With DFT-LDA, we obtain for C₂H₆O₆ (P2₁/c, #14) (external pressure of 6 GPa) an electron band mass of 4.33 mₑ.